Calculated properties

Compound & Space group & Theory & Result & lab value \\
\hline
TlBaNbO4 & No. 19 & DFT (r2SCAN) & mass density 6.20 g/cm^3; E_compound − E_competing phases 29 meV atom⁻¹; cohesion energy 5.75 eV per atom & - \\
ordered Hf0.5Zr0.5Br4 & No. 3 & r²SCAN+rVV10 & mass density 4.73 g/cm^3; cohesion energy 4.03 eV per atom & - \\
NH6AsO4 & I-42d & DFT (r2SCAN) & mass density 2.36 g/cm^3; E_compound − E_competing phases 34 meV atom⁻¹; cohesion energy 3.68 eV per atom & density 2.311 g/cm³ (298 K) \\
Nd2Zn6PbGe2 & Amm2 & DFT (r2SCAN) & mass density 7.91 g/cm^3; E_compound − E_competing phases 83 meV atom⁻¹; total DOS at the Fermi energy 0.16 per eV per atom & - \\
ordered W0.75Mo0.25 & No. 223 & r²SCAN+rVV10 & mass density 16.84 g/cm^3; E_compound − E_competing phases 135 meV atom⁻¹; cohesion energy 7.67 eV per atom; total DOS at the Fermi energy 0.34 per eV per atom & - \\
BiMnO3 & No. 146 & r²SCAN+U & mass density 8.33 g/cm^3; total DOS at the Fermi energy 0.045 per eV per atom & BiMnO3 (perovskite): density 8.43 g/cm³ (from unit-cell volume) \\
CuVO3 & No. 161 & r²SCAN+U & mass density 5.37 g/cm^3; E_compound − E_competing phases 78 meV atom⁻¹ & - \\
SiPS & No. 52 & DFT (r2SCAN) & mass density 2.27 g/cm^3; cohesion energy 4.12 eV per atom & - \\
LiAlTe2 & I-42d & r²SCAN+rVV10 & mass density 4.05 g/cm^3; E_compound − E_competing phases -56 meV atom⁻¹; cohesion energy 3.42 eV per atom & - \\
ErCoSb & No. 216 & DFT (r2SCAN) & mass density 9.16 g/cm^3; E_compound − E_competing phases 272 meV atom⁻¹; total DOS at the Fermi energy 0.94 per eV per atom & - \\
Te8S & No. 5 & DFT (r2SCAN) & mass density 5.53 g/cm^3; E_compound − E_competing phases 12 meV atom⁻¹; cohesion energy 2.33 eV per atom & - \\
YSc2O4 & Cmcm & DFT (r2SCAN) & mass density 4.86 g/cm^3; E_compound − E_competing phases 32 meV atom⁻¹; cohesion energy 7.01 eV per atom; total DOS at the Fermi energy 0.14 per eV per atom & - \\